Computed values

- Ca3Ge4Zn4 [Immm]: r2SCAN meta-GGA calculated E_gap 0.0 eV
- Cu5I6Li [P3m1]: r²SCAN with independent particles and HSE06's gap, at long wavelengths Δn(ω→0) in the IPA 0.034, static refractive index in the independent-particle approximation 2.22